First-principles data

At the optB88-vdW level, 2H-silicon carbide (remark: doubtful: it includes the strain energy of another functional's geometry) shows an energy difference ΔE with respect to the R3m phase of 6.83 meV/atom.